Computed values

Pt5Cu2Ga in Pbam; DFT-PBEsol; electronic density of states near the Fermi level (within about 0.4 eV): 0.635 states/eV per atom
cubic RuCu3Al8 in Pm-3m, Li_Cu center, 1 in every 6 substituted; HSEsol; electronic density of states near the Fermi level (within about 0.4 eV): 0.341 states/eV per atom
orthorhombic SrCu2Al3 in Cmcm, neutral Cu_Al center (8-fold site), periodic cell with 24 atoms; r²SCAN+D3(BJ)-ATM+SOC; electronic density of states near the Fermi level (within about 0.4 eV): 0.305 states/eV per atom
Zr7TaC4N4 in Pm, Mo substituting for Zr (site 3 of 7), 1 in 21; DFT-PBEsol; electronic density of states near the Fermi level (within about 0.4 eV): 0.321 states/eV per atom
tetragonal HfPd2In in P4/mmm, Ag_In center, doped with 25% silver, biaxially strained by +1.6% in the ordered crystal's own (001) plane; TASK; electronic density of states near the Fermi level (within about 0.4 eV): 0.487 states/eV per atom
trigonal Ti2TaRu6Al3 in P-3m1; r²SCAN-L; electronic density of states near the Fermi level (within about 0.4 eV): 0.695 states/eV per atom
hexagonal MnAu2Al in P63/mmc, neutral Al_Mn center, periodic cell with 32 atoms; DFT-PBEsol; electronic density of states near the Fermi level (within about 0.4 eV): 0.363 states/eV per atom; DOS spin polarization near EF: -25.22 %; net μ_spin per cell: 28.44 Bohr magnetons; maximum site-projected spin moment: 4.115 Bohr magnetons
tetragonal BaAu2AgGa in I-4m2; hybrid DFT (HSE06); electronic density of states near the Fermi level (within about 0.4 eV): 0.361 states/eV per atom
tetragonal Fe3Pt2Ni5 in P4/mmm, Al_Ni center (site 2 of 3), 5% Al-doped; DFT-PBEsol; electronic density of states near the Fermi level (within about 0.4 eV): 1.063 states/eV per atom; DOS spin polarization near EF: -38.11 %; net μ_spin per cell: 44.58 Bohr magnetons; maximum site-projected spin moment: 2.737 Bohr magnetons
La4SnSbSe2 in P2/m, neutral Sb vacancy, 32-atom cell; hybrid DFT (HSE06); electronic density of states near the Fermi level (within about 0.4 eV): 0.337 states/eV per atom
tetragonal Ti4HfGe3 in I4/mcm; DFT (r2SCAN); electronic density of states near the Fermi level (within about 0.4 eV): 0.765 states/eV per atom
hexagonal LaNiBi in P63/mmc, Sb_Bi center, 1 in every 12 substituted; r²SCAN+rVV10; electronic density of states near the Fermi level (within about 0.4 eV): 0.475 states/eV per atom